Simulation summary

According to r2SCAN meta-GGA, Y₆O₈(O₂) [P2₁/c] has a formation energy of -3.6 eV per atom. According to r2SCAN meta-GGA, Y₃GaO₆ [Ia3̄] has a formation energy of -3.3 eV per atom. According to r2SCAN meta-GGA, Cu₂MoO₃ [C2/m] has a formation energy of -1.1 eV per atom. According to r2SCAN meta-GGA, Fe6Pd [Cmmm] has a formation energy of 0.0 eV per atom. At the r2SCAN+rVV10 level, BaSb₂O₆ [P3̄1m] shows a formation energy of -2.1 eV per atom. At the r2SCAN+rVV10 level, Ag₂Zn₃SiAs₄ [Pmma] shows a formation energy of -0.1 eV per atom. At the r2SCAN meta-GGA level, ScTi₆Mn₈AlH₂ [P4/mmm] shows a formation energy of -0.2 eV per atom. At the HSE06 hybrid DFT level, ZnGe2(NH3)2(CH3)2SeS3 [P1] shows a formation energy of -0.4 eV per atom.